Relaxed structures from a DFT study of an ordered monolayer of the carboxylic acid C9H18O2 (R-COOH → RCOO* + ½ H2, R = octyl) on bare Ir(111)

They can include metastable forms, forms that only their symmetry keeps from distorting, and reference structures, such as a clean host or a free molecule. Many lattices were held, and may come from another functional. Learned potentials proposed many of the starting structures, and made any amorphous part.

A slab (9 C, 17 H, 12 Ir and 2 O atoms), relaxed in rev-vdW-DF2 with the first 6 atoms held:
40
Lattice="-4.0664 -2.3477 0 0 -4.6954 0 0 0 36" pbc="T T F"
Ir -2.711 -3.13 1
Ir 0 -3.13 1
Ir -1.355 -0.783 1
Ir -1.355 -3.913 3.213
Ir -2.711 -1.565 3.213
Ir 0 -1.565 3.213
Ir -2.712 -4.704 5.448
Ir -4.065 -2.348 5.419
Ir -1.348 -2.341 5.449
Ir -2.718 -3.126 7.572
Ir -1.354 -5.471 7.668
Ir -0.005 -3.135 7.663
O -1.302 -5.258 9.77
O -0.165 -3.278 9.765
C -0.829 -4.21 10.329
C -1.182 -4.024 11.787
H -2.191 -3.564 11.769
H -0.084 -2.197 12.062
H -1.312 -5.017 12.244
C -0.244 -3.144 12.604
H -3.319 -5.976 12.681
H -1.8 -2.383 13.89
C -0.816 -2.881 13.996
H -3.799 -3.404 14.44
H -1.027 -3.845 14.497
C -4.003 -4.382 14.914
H -3.018 -4.871 15.039
H -1.561 -1.321 16.146
C -0.585 -1.828 16.282
H -0.823 -2.818 16.716
H -3.584 -2.383 16.883
C -3.817 -3.386 17.288
H -2.84 -3.887 17.43
H -1.411 -5.062 18.488
C -0.453 -0.897 18.639
H -0.727 -1.902 19.008
H -3.415 -6.2 19.363
C -3.693 -2.518 19.698
H -2.76 -3.063 19.917
H -0.183 -4.765 20.643

A slab (9 C, 17 H, 12 Ir and 2 O atoms), relaxed in rev-vdW-DF2 with the first 6 atoms held:
40
Lattice="-4.0664 -2.3477 0 0 -4.6954 0 0 0 36" pbc="T T F"
Ir -2.711 -3.13 1
Ir 0 -3.13 1
Ir -1.355 -0.783 1
Ir -1.355 -3.913 3.213
Ir -2.711 -1.565 3.213
Ir 0 -1.565 3.213
Ir -2.699 -4.691 5.449
Ir -4.065 -2.359 5.449
Ir -1.349 -2.35 5.418
Ir 0 -3.128 7.572
Ir -2.708 -3.121 7.659
Ir -1.358 -0.785 7.672
O -2.587 -2.965 9.745
O -1.44 -0.99 9.788
C -1.992 -2 10.338
C -1.972 -2.104 11.845
H -3.894 -4.325 11.999
H -2.123 -3.168 12.084
H -2.863 -6.267 12.229
C -0.712 -1.596 12.539
H -0.657 -0.496 12.475
H -0.766 -3.179 13.995
C -0.709 -2.072 13.992
H -2.642 -4.327 14.377
H -1.639 -1.73 14.487
C -3.587 -4.004 14.855
H -3.537 -2.901 14.922
H -3.735 -5.713 16.16
C -3.696 -4.61 16.254
H -0.603 -1.97 16.693
H -1.603 -4.548 16.832
C -2.587 -4.243 17.237
H -2.54 -3.142 17.35
H -2.833 -5.99 18.473
C -2.804 -4.892 18.604
H -3.804 -4.612 18.98
H -0.735 -4.792 19.296
C -1.747 -4.532 19.645
H -1.756 -3.451 19.864
H -1.922 -5.063 20.594

A slab (9 C, 17 H, 12 Ir and 2 O atoms), relaxed in rev-vdW-DF2 with the first 6 atoms held:
40
Lattice="-4.0664 -2.3477 0 0 -4.6954 0 0 0 36" pbc="T T F"
Ir -2.711 -3.13 1
Ir 0 -3.13 1
Ir -1.355 -0.783 1
Ir -1.355 -3.913 3.213
Ir -2.711 -1.565 3.213
Ir 0 -1.565 3.213
Ir -4.059 -7.038 5.448
Ir -2.71 -4.696 5.419
Ir -1.356 -2.356 5.449
Ir -1.364 -5.474 7.572
Ir -4.064 -5.472 7.665
Ir -2.715 -3.136 7.667
O -4.035 -5.252 9.763
O -2.893 -3.273 9.769
C -3.579 -4.197 10.324
C -3.939 -4.001 11.779
H -4.045 -2.916 11.944
H -0.86 -2.122 11.927
H -2.802 -5.663 12.592
H -1.955 -4.107 12.659
C -2.943 -4.584 12.788
C -3.456 -4.37 14.212
H -0.392 -2.486 14.302
H -3.617 -3.286 14.377
H -2.403 -6.001 15.177
C -2.56 -4.914 15.323
H -1.557 -4.45 15.261
C -3.16 -4.664 16.706
H -3.343 -3.578 16.831
H -0.093 -2.793 16.755
H -1.315 -4.678 17.843
H -2.119 -1.555 17.754
C -2.31 -5.165 17.872
C -2.965 -4.908 19.23
H -3.951 -5.411 19.253
H -3.179 -3.827 19.328
H -1.895 -1.758 20.341
C -2.12 -5.376 20.413
H -1.156 -4.84 20.447
H -2.632 -5.202 21.372

A slab (18 C, 34 H, 28 Ir and 4 O atoms), relaxed in rev-vdW-DF2 with the first 14 atoms held:
84
Lattice="-9.4882 -2.3477 0 0 -4.6954 0 0 0 36" pbc="T T F"
Ir -6.777 -5.478 1
Ir -4.066 -5.478 1
Ir -8.133 -3.13 1
Ir -5.422 -3.13 1
Ir -2.711 -3.13 1
Ir 0 -3.13 1
Ir -1.355 -0.783 1
Ir -8.133 -6.261 3.213
Ir -6.777 -3.913 3.213
Ir -4.066 -3.913 3.213
Ir -1.355 -3.913 3.213
Ir -5.422 -1.565 3.213
Ir -2.711 -1.565 3.213
Ir 0 -1.565 3.213
Ir -2.716 -4.695 5.427
Ir -9.481 -2.35 5.414
Ir -1.367 -2.355 5.42
Ir -6.774 -2.349 5.429
Ir -8.123 -4.687 5.453
Ir -5.426 -4.703 5.453
Ir -4.062 -2.337 5.455
Ir -5.427 -3.125 7.579
Ir -0.032 -3.121 7.584
Ir -1.333 -0.79 7.581
Ir -6.789 -5.484 7.677
Ir -4.066 -5.463 7.669
Ir -8.15 -3.117 7.658
Ir -2.703 -3.131 7.665
O -6.894 -5.691 9.789
O -3.915 -5.281 9.769
O -2.729 -3.329 9.765
O -8.075 -2.95 9.75
C -3.257 -4.345 10.335
C -7.456 -2.003 10.342
C -3.013 -4.473 11.822
C -7.331 -2.131 11.845
H -2.072 -5.054 11.91
H -8.68 -3.811 11.914
H -6.372 -2.662 12.009
H -4.365 -1.429 12.06
H -2.804 -3.469 12.229
H -7.205 -5.82 12.277
H -9.387 -6.994 12.497
C -8.465 -2.91 12.514
C -4.125 -5.185 12.586
H -5.047 -4.573 12.552
H -7.19 -3.898 13.95
C -3.74 -5.481 14.034
H -9.476 -5.004 13.999
C -8.129 -3.309 13.951
H -2.816 -1.397 14.041
H -5.102 -2.448 14.245
H -3.486 -4.541 14.564
C -9.228 -4.126 14.63
H -7.915 -2.408 14.557
H -0.665 -1.172 14.686
H -5.749 -5.607 14.832
C -4.83 -1.53 14.802
H -7.915 -5.195 15.975
C -8.846 -4.596 16.033
H -0.716 -3.937 16.088
H -3.511 -2.537 16.182
C -4.424 -1.912 16.224
H -5.805 -3.568 16.401
H -8.598 -3.719 16.659
C -0.441 -3.073 16.727
H -4.145 -5.696 16.79
H -1.359 -2.463 16.823
C -5.513 -2.671 16.982
H -6.423 -2.043 17.043
H -8.601 -6.545 18.005
C -0.023 -3.579 18.109
H -1.441 -0.543 18.19
H -4.191 -3.734 18.313
C -5.092 -3.098 18.388
H -6.501 -4.751 18.582
H -9.223 -5.066 18.739
C -1.116 -4.385 18.81
H -2.001 -3.759 19.005
H -4.788 -2.204 18.965
C -6.187 -3.852 19.139
H -7.081 -3.222 19.279
H -0.771 -4.784 19.776
H -5.849 -4.176 20.136

A slab (18 C, 34 H, 28 Ir and 4 O atoms), relaxed in rev-vdW-DF2 with the first 14 atoms held:
84
Lattice="-5.4218 -4.6954 0 1.3555 -7.0432 0 0 0 36" pbc="T T F"
Ir -4.066 -10.174 1
Ir -2.711 -7.826 1
Ir 0 -7.826 1
Ir -4.066 -5.478 1
Ir -1.355 -5.478 1
Ir -2.711 -3.13 1
Ir 0 -3.13 1
Ir -4.066 -8.608 3.213
Ir -1.355 -8.608 3.213
Ir -2.711 -6.261 3.213
Ir 0 -6.261 3.213
Ir -4.066 -3.913 3.213
Ir -1.355 -3.913 3.213
Ir 0 -1.565 3.213
Ir -2.704 -9.394 5.42
Ir -1.364 -7.039 5.449
Ir -5.419 -4.705 5.393
Ir 0 -4.701 5.429
Ir -1.347 -2.362 5.445
Ir -4.067 -7.064 5.462
Ir -2.698 -4.693 5.458
Ir -4.065 -10.214 7.578
Ir -2.709 -7.817 7.649
Ir 0.04 -7.811 7.594
Ir -4.092 -5.477 7.605
Ir -2.73 -3.114 7.64
Ir -1.348 -5.478 7.664
Ir 0.003 -3.138 7.702
O -2.634 -7.975 9.731
O -2.869 -2.918 9.713
O -1.249 -5.376 9.762
O -0.085 -3.417 9.833
C -2.136 -9.005 10.289
C -0.685 -4.407 10.375
H -3.875 -10.697 11.517
H -3.596 -4.283 11.578
C -2.348 -9.18 11.764
C -0.739 -4.45 11.9
C -2.907 -10.578 12.038
H -3.018 -8.384 12.122
H -0.599 -6.595 12.122
H -2.244 -5.992 12.073
H -1.386 -3.612 12.214
H -1.378 -9.05 12.279
H 0.266 -4.196 12.279
C -1.244 -5.775 12.488
H -4.243 -5.952 13.301
H -0.481 -0.671 13.309
C -3.062 -10.856 13.522
C -4.918 -5.227 13.793
H -3.744 -10.117 13.983
C -1.292 -5.799 14.025
H -3.443 -3.661 14.026
H -1.146 -7.949 14.203
H -2.798 -7.345 14.201
H -0.288 -5.58 14.433
H -1.941 -4.982 14.39
C -1.785 -7.137 14.594
H 0.541 -2.996 15.072
H -1.111 -2.385 15.098
C -5.023 -5.542 15.279
C -0.116 -2.253 15.566
H 1.096 -7.147 15.766
H -4.032 -5.408 15.75
C -1.82 -7.245 16.124
H -1.688 -9.406 16.183
H -3.336 -8.79 16.205
H -0.811 -7.062 16.536
H -2.46 -6.449 16.546
C -2.323 -8.608 16.611
H -0.088 -4.729 16.882
H -1.744 -4.102 16.905
C -0.21 -2.563 17.058
C -0.739 -3.966 17.338
H -4.635 -7.132 17.516
H -0.857 -1.811 17.542
C -2.357 -8.759 18.134
H -3.908 -10.295 18.239
H -3.609 -3.898 18.19
H -0.804 -4.179 18.417
H -1.344 -8.595 18.543
C -2.878 -10.125 18.589
H -2.985 -7.96 18.57
H -2.879 -10.211 19.686

A slab (18 C, 34 H, 28 Ir and 4 O atoms), relaxed in rev-vdW-DF2 with the first 14 atoms held:
84
Lattice="-9.4882 -2.3477 0 0 -4.6954 0 0 0 36" pbc="T T F"
Ir -6.777 -5.478 1
Ir -4.066 -5.478 1
Ir -8.133 -3.13 1
Ir -5.422 -3.13 1
Ir -2.711 -3.13 1
Ir 0 -3.13 1
Ir -1.355 -0.783 1
Ir -8.133 -6.261 3.213
Ir -6.777 -3.913 3.213
Ir -4.066 -3.913 3.213
Ir -1.355 -3.913 3.213
Ir -5.422 -1.565 3.213
Ir -2.711 -1.565 3.213
Ir 0 -1.565 3.213
Ir -9.487 -7.038 5.419
Ir -8.134 -4.695 5.422
Ir -2.714 -4.692 5.42
Ir -4.066 -2.347 5.426
Ir -5.436 -4.697 5.455
Ir -1.357 -2.36 5.456
Ir -6.761 -2.349 5.457
Ir -4.049 -5.488 7.579
Ir -8.15 -3.141 7.576
Ir -1.355 -0.788 7.595
Ir -6.789 -5.487 7.665
Ir -5.41 -3.141 7.679
Ir -2.711 -3.141 7.668
Ir -0.004 -3.139 7.659
O -9.302 -5.555 9.753
O -7.018 -5.564 9.759
O -5.172 -3.188 9.799
O -2.889 -3.179 9.765
C -8.163 -5.656 10.32
C -4.024 -3.217 10.355
H -0.271 -0.369 11.615
C -8.161 -5.955 11.799
C -3.957 -3.319 11.867
H -5.247 -5.048 11.966
H -7.281 -1.897 11.984
H -2.99 -3.791 12.108
C -9.438 -6.619 12.316
H -7.968 -5.01 12.339
H -0.77 -3.531 12.331
H -3.908 -2.288 12.27
H -6.052 -3.537 12.367
C -5.109 -4.094 12.507
H -8.441 -3.305 13.636
C -9.214 -2.514 13.707
H -1.488 -1.431 13.651
C -4.86 -4.36 13.994
H -6.154 -6.088 14.123
H -3.913 -4.923 14.106
H -8.784 -6.44 14.376
C -0.976 -0.75 14.361
H -4.705 -3.399 14.525
H -6.929 -4.572 14.601
H -1.691 -4.627 14.576
C -5.983 -5.143 14.675
H 0 -2.364 15.406
H -2.513 -2.611 15.75
C -0.652 -1.503 15.651
C -5.707 -5.468 16.143
H -7.023 -2.487 16.224
H -4.764 -1.348 16.217
H -0.05 -0.85 16.311
C -1.873 -2.002 16.42
H -5.536 -4.527 16.704
H -2.489 -1.136 16.729
C -6.833 -6.259 16.808
H -7.771 -5.673 16.761
H -0.912 -3.706 17.329
C -1.501 -2.828 17.653
H -3.408 -3.872 17.837
H -5.62 -2.547 18.299
H -0.828 -2.232 18.298
C -6.544 -1.942 18.261
H -7.912 -3.638 18.353
C -2.711 -3.288 18.462
H -6.333 -5.72 18.842
H -8.613 -6.805 18.938
C -7.69 -2.714 18.914
H -3.268 -2.425 18.864
H -2.415 -3.921 19.314
H -7.451 -3.002 19.949

A slab (9 C, 17 H, 16 Ir and 2 O atoms), relaxed in rev-vdW-DF2 with the first 8 atoms held:
44
Lattice="-5.4218 0 0 0 -4.6954 0 0 0 36" pbc="T T F"
Ir -2.711 -3.13 1
Ir 0 -3.13 1
Ir -4.066 -0.783 1
Ir -1.355 -0.783 1
Ir -4.066 -3.913 3.213
Ir -1.355 -3.913 3.213
Ir -2.711 -1.565 3.213
Ir 0 -1.565 3.213
Ir -4.058 -2.351 5.422
Ir -1.358 -2.345 5.434
Ir -0.013 -0.006 5.43
Ir -2.705 -4.686 5.455
Ir -5.4 -3.138 7.586
Ir -4.096 -0.776 7.588
Ir -2.718 -3.117 7.655
Ir -1.353 -0.786 7.668
O -2.623 -2.947 9.748
O -1.422 -1 9.78
C -1.982 -2.007 10.335
H -0.221 -3.583 11.434
C -1.825 -2.164 11.825
H -5.088 -2.018 12.057
H -2.628 -2.831 12.173
C -0.454 -2.786 12.166
H -1.938 -1.183 12.316
H -4.105 -4.572 13.248
H -1.199 -4.194 13.618
C -0.455 -3.375 13.578
C -4.52 -3.909 14.034
H -3.808 -3.067 14.135
H -0.811 -2.615 14.301
H -2.763 -1.104 15.068
H -5.272 -0.841 15.243
C -4.588 -4.674 15.356
C -3.228 -0.471 15.851
H -2.55 -4.301 15.982
H -5.046 -4.028 16.131
H -1.439 -2.366 16.88
H -3.971 -2.13 17.021
C -3.3 -1.261 17.158
C -1.93 -1.737 17.642
H -1.262 -0.883 17.842
H -3.772 -0.633 17.937
H -2.005 -2.33 18.566

A slab (9 C, 17 H, 16 Ir and 2 O atoms), relaxed in rev-vdW-DF2 with the first 8 atoms held:
44
Lattice="2.7109 4.6954 0 -2.7109 4.6954 0 0 0 36" pbc="T T F"
Ir 0 1.565 1
Ir -1.355 3.913 1
Ir 1.355 3.913 1
Ir 0 6.261 1
Ir 0 3.13 3.213
Ir -1.355 5.478 3.213
Ir 1.356 5.478 3.213
Ir 0 7.826 3.213
Ir 1.354 2.347 5.431
Ir 2.702 4.691 5.427
Ir 1.347 7.038 5.424
Ir 0.008 4.7 5.457
Ir -0.013 1.559 7.59
Ir -1.345 3.919 7.595
Ir 1.369 3.913 7.678
Ir 0.006 6.273 7.671
O 1.392 3.685 9.783
O -0.178 6.401 9.765
C -0.875 7.311 10.33
H -1.057 4.939 11.578
H 0.318 2.46 11.762
C -1.289 7.073 11.767
C -0.866 5.719 12.337
H 1.777 3.223 12.385
H 0.226 5.704 12.511
H 0.004 0.703 13.416
H -1.373 3.24 13.408
C -1.618 5.378 13.624
C -1.246 4.01 14.195
H -1.445 6.159 14.389
H -0.168 3.998 14.455
H -0.436 8.314 15.148
H 0.905 6.175 15.211
C -2.072 3.618 15.42
C 1.014 6.949 15.996
H -1.962 4.392 16.203
H -0.624 2.253 16.271
H -0.889 6.55 16.942
H 0.459 4.395 17.017
C 0.183 6.55 17.217
C 0.572 5.183 17.779
H 0.294 7.322 18.001
H 1.626 5.176 18.105
H -0.048 4.906 18.646

A slab (9 C, 17 H, 16 Ir and 2 O atoms), relaxed in rev-vdW-DF2 with the first 8 atoms held:
44
Lattice="-5.4218 0 0 0 -4.6954 0 0 0 36" pbc="T T F"
Ir -2.711 -3.13 1
Ir 0 -3.13 1
Ir -4.066 -0.783 1
Ir -1.355 -0.783 1
Ir -4.066 -3.913 3.213
Ir -1.355 -3.913 3.213
Ir -2.711 -1.565 3.213
Ir 0 -1.565 3.213
Ir 0 -4.689 5.426
Ir -4.065 -2.336 5.423
Ir -1.357 -2.334 5.425
Ir -2.711 -0.007 5.461
Ir -2.711 -3.128 7.592
Ir 0 -3.126 7.575
Ir -4.07 -0.795 7.663
Ir -1.352 -0.794 7.673
O -4.275 -0.703 9.756
O -1.136 -0.658 9.781
C -5.407 -0.525 10.323
H -3.717 -3.421 11.402
C -5.378 -0.06 11.764
H -0.777 -4.025 11.874
C -4.035 -4.148 12.174
H -3.261 -0.241 12.175
H -0.223 -0.916 12.413
H -2.325 -2.263 13.188
C -4.094 -3.457 13.535
H -4.827 -2.628 13.497
C -2.738 -2.914 13.985
H -2.026 -3.756 14.091
H -4.479 -4.16 14.301
H -0.963 -1.023 15.006
H -3.476 -1.267 15.178
C -2.799 -2.134 15.298
C -1.435 -1.652 15.789
H -0.764 -2.522 15.922
H -3.262 -2.77 16.079
H -5.054 -4.461 16.835
H -2.165 -4.682 16.958
C -1.502 -0.861 17.096
C -0.131 -0.399 17.589
H -4.891 -1.258 17.786
H -1.983 -1.486 17.872
H -0.209 -4.51 18.518
